DFT results

Ca$_{5}$P$_{8}$ (C2/m) by diffusion Monte Carlo on cohesion (with LDA's fixed nodes, against r2SCAN) → correction by diffusion Monte Carlo to the cohesive energy -0.22 eV per atom
NiVTeS3 (P3) by r2SCAN+rVV10 → volume 18.8 Å³ per atom
Fe$_{2}$LuGeC (Cmcm) by r2SCAN → shear modulus 77 GPa, Young's modulus 195 GPa
Re2RuP3 (Pnma) by r2SCAN+rVV10 → formation energy -0.43 eV per atom